Formula & Space group & System & Theory & Remark & Result & measured \\
\hline
NiAl₃ & R-3m & (0001) in-plane biaxial strain of +1.5%, no out-of-plane cell relaxation & LDA & doubtful & mean Fermi velocity 6.534 10⁵ m/s & - \\
ZnZrBr6 & R-3 & - & PBEsol & - & calculated smallest direct gap 2.147 eV & - \\
corundum-type Cr₂O₃ & - & - & r²SCAN+rVV10 & - & largest spin moment on one atom 2.746 μB & ordered moment = 2.76 μB (for Cr, extrapolated to 0 K) \\
Si₃CO₈ & C2/m & at 8 gigapascals & PBE & - & lattice constant a 8.524 Å; lattice constant b 5.114 Å; lattice constant c 4.193 Å; density 4.077 g/cm³; mean distance to the nearest neighbour 1.655 Å; shortest distance from Si to its first shell of neighbours 1.687 Å & - \\
Mn₃InC & Pm-3m & - & WC & - & density of states within about 0.2 eV of the Fermi level 0.831 states/eV per atom; spin polarisation near the Fermi level -37.97 %; largest spin moment on one atom 1.373 μB & - \\
LiPdGaH₆ & P-31c & - & r²SCAN & - & energy of formation 0.03 eV/atom & - \\
Y₄MgZnS₈ & F-43m & - & HSE06@PBE & - & calculated smallest direct gap 2.195 eV & - \\
SbTaO₄ & I-4m2 & - & r²SCAN & - & hole mass (harmonic mean over directions) 0.590 m_e & - \\
ilmenite-type MnSnO₃ & - & (0001) in-plane biaxial strain of +3%, no out-of-plane cell relaxation & PBE & - & mean distance to the nearest neighbour 2.127 Å; shortest distance from Sn to its first shell of neighbours 2.118 Å; longest distance from Sn to its first shell of neighbours 2.181 Å & - \\
Fe₃C₂ & Pnma & - & LDA & - & density of states within about 0.4 eV of the Fermi level 0.891 states/eV per atom; spin polarisation near the Fermi level -21.36 %; largest spin moment on one atom 1.564 μB & - \\
Tl2MnCoCl6 & P-3m1 & - & PBE & - & energy of formation -0.93 eV/atom & - \\
1T'-TaTe2 & C2/m & -1.5% biaxial strain in the (001) plane & LDA+SOC & - & density of states within about 0.2 eV of the Fermi level 0.381 states/eV per atom & - \\